Computed values

orthorhombic Hg<sub>2</sub>GeSiAs<sub>4</sub> (Fmm2) by DFT (PBEsol) (remark: doubtful: it relaxed to a cell whose proportions differ from the given one's by over 8%) -> DOS within ~0.2 eV of E<sub>F</sub> 0.229 states/eV per atom
Ti4InSnC2 (P-6m2) by DFT (PBEsol) -> DOS within ~0.2 eV of E<sub>F</sub> 0.371 states/eV per atom, Voigt–Reuss–Hill shear modulus 104.8 GPa, E<sub>Hill</sub> 252.9 GPa, elastic constant C<sub>11</sub> 295.6 GPa, elastic constant C<sub>12</sub> 80.20 GPa, elastic constant C<sub>13</sub> 68.24 GPa